Simulation summary

TiN(111) covered by a complete O layer continuing the N sublattice, with H on one third of the O atoms, reaction O-H* + Ru(PhEt)(Et-chd) → O-Ru(PhEt)(Et-chd·H)* (Ru(PhEt)(Et-chd) = (1-ethyl-1,4-cyclohexadiene)(ethylbenzene)ruthenium), 0.93 nm² periodic slab model by rev-vdW-DF2//r2SCAN+rVV10 (remark: not checked against measurements) => reaction energy from the separated reactants to the adsorbed products -0.28 eV
amorphous HfO<sub>2</sub> slab terminated by 6.7 F per nm², reaction F* + Hf(MeCp)2Me(OMe) → Me* + Hf(MeCp)2F(OMe) (Hf(MeCp)2Me(OMe) = methoxo(methyl)bis(methylcyclopentadienyl)hafnium), 1.19 nm² periodic slab model by optB88-vdW//r2SCAN+rVV10 (remark: not checked against measurements; one patch of a glass that a learned potential made; the slab has a lower form) => reaction energy from the separated reactants to the adsorbed products -1.31 eV, reaction energy between isolated reactants and isolated products 0.13 eV, desorption energy of the gaseous by-product 1.44 eV